Computed values

Compound & Space group & Case & Functional & Remark & Result \\
\hline
K2TaNbO6 & Cm & Hf at the Ta position, 1 in 4 & DD-RSH-CAM & doubtful & total spin magnetic moment of the cell 1 μB \\
RbKAuP & P21/m & Pb at the Au position, 1 in 8 & DFT-HSE06 & - & computed HOMO-LUMO energy gap ΔEHL 0.000 eV \\
MgAu14Al & P4/mmm & - & DFT (LDA) & - & electronic density of states near the Fermi level (within about 0.4 eV) 0.315 states/eV per atom \\
LuYO4 & Cm & - & DFT-PBEsol & - & V/N 12.3 Å3/atom \\
plutonium(III) iodide & Cmcm & neutral Pu-site vacancy, 24-atom cell & rVV10 & - & mean outward displacement of first-shell atoms from the defect site 0.036 angstrom; maximum host-atom displacement 0.191 angstrom \\
Ta2MoGa2 & P4/mbm & - & DFT-PBEsol & - & electronic density of states near the Fermi level (within about 0.2 eV) 0.288 states/eV per atom; modulus of rigidity (Hill average) 100.9 GPa; polycrystalline Young's modulus (Hill) 260.9 GPa; elastic stiffness constant C11 293.9 GPa; elastic stiffness constant C12 205.0 GPa; elastic stiffness constant C13 147.1 GPa \\
Zr3S4Te2 & P3m1 & neutral Zr-site vacancy (site 3 of 3), 36-atom cell, from the pure elements & HSE06+D3(BJ) & doubtful: it includes the strain energy of another functional's geometry & formation enthalpy 5.54 eV \\
CaIr2SiGe & I4mm & (100) surface, 6.2 Å film & DFT (LDA) & - & workfunction 4.59 eV \\
CaNiGe & P4/nmm & - & DFT-HSE06 & doubtful: it includes the strain energy of another functional's geometry & enthalpy of formation -0.52 eV atom⁻¹ \\
Sc4TiO4Se4(001) & C2/m & 16.2 Å film & DFT-HSE06 & doubtful: it includes the strain energy of another functional's geometry & specific surface energy 0.80 J/m^2 \\
MnP-type vanadium(II) sulfide(110) & - & 5.5 Å film & DFT-r2SCAN & doubtful & workfunction 4.15 eV \\
Ti2CSb(11-20) & R-3m & 4.8 Å film & HISS & - & electronic density of states near the Fermi level (within about 0.2 eV) 0.487 states/eV per atom \\
Ta2Cr3Mn & Cmmm & - & mBEEF & doubtful: it includes the strain energy of another functional's geometry & enthalpy of formation 0.24 eV atom⁻¹ \\
InGaAl2N4 & Amm2 & neutral Ga-site vacancy, 32-atom cell, from the pure elements & SCAN+rVV10 & doubtful: it includes the strain energy of another functional's geometry & formation enthalpy 6.72 eV \\
Ru2CoNiGe4 & Cm & (010) surface, 9.3 Å film & BEEF-vdW & - & workfunction 4.95 eV \\
ZnIn2SnSb4(100) & I-42m & 12.8 Å film & DFT (LDA) & - & computed smallest direct gap 0.432 eV \\
BaBi2O4 & R-3m & ultrathin sheet, 1 layer & HSE06+BSE & - & electron–hole binding energy of the lowest direct excitonic state 1.272 eV; E_opt (first bright exciton) 2.826 eV \\
ScPdAu4(010) & C2/m & 4.3 Å film & HSE12s & - & electronic density of states near the Fermi level (within about 0.2 eV) 0.457 states/eV per atom \\
ZrNi2Si & - & (10-10)-cut slab, about 10 Å thick (on the ordered crystal's own axes) & N12 & - & electronic density of states near the Fermi level (within about 0.2 eV) 0.775 states/eV per atom \\
PbMn2I6 & C2/m & - & HSE12s & - & magnetic moment per atom 1.11 μ_B/atom \\
Hf2TiTe6 & C2/m & ultrathin sheet, 1 layer & r2SCAN+D3(BJ) & - & ⟨dNN⟩ 2.828 angstrom; thickness between the outermost atoms 3.545 angstrom; lattice constant a 3.914 angstrom; b 20.33 angstrom \\
Zr4Mo4Si3Ge & Pm & - & DFT-HSE06 & - & computed band gap 0.00 eV \\
potassium indium double tungstate & P-3m1 & neutral O-site vacancy (1-fold site), 36-atom cell, from the pure elements & DFT-r2SCAN & - & formation enthalpy 4.91 eV \\
Au2MgSiS3Se & Cm & - & DFT-HSE06 & - & computed band gap 1.93 eV \\
Pd9Au2Zn & P4/mmm & neutral Pd-on-Au antisite, 24-atom cell, from the pure elements & DFT-r2SCAN & doubtful & formation enthalpy 0.23 eV \\
PtPdZn4 & - & (100)-cut slab, about 8 Å thick (on the ordered crystal's own axes), with Mg for the outermost Zn & DFT-r2SCAN & - & electronic density of states near the Fermi level (within about 0.2 eV) 0.288 states/eV per atom \\
Y2H2BrI3 & P3m1 & neutral I-site vacancy (site 1 of 3), 32-atom cell, from the pure elements & rev-vdW-DF2 & - & formation enthalpy 3.41 eV \\
CrSnO4(100) & I-4m2 & 7.6 Å film & DFT-PBEsol & - & largest atomic spin magnetic moment 1.681 μB; electronic density of states near the Fermi level (within about 0.2 eV) 0.244 states/eV per atom; spin polarization near the Fermi level 99.99 % \\
RhZn2Al6 & P31m & - & DFT-HSE06 & - & electronic density of states near the Fermi level (within about 0.4 eV) 0.287 states/eV per atom \\
Ag8Al(001) & I4/mmm & 8.1 Å film & r2SCAN+SOC & - & computed band gap 0.00 eV \\
CsRbO(11-20) & R3m & 10.3 Å film & DFT-r2SCAN & - & EA 1.12 eV \\
HfZr2AlC & Cmc21 & - & DFT-HSE06 & doubtful: it includes the strain energy of another functional's geometry & enthalpy of formation -0.71 eV atom⁻¹ \\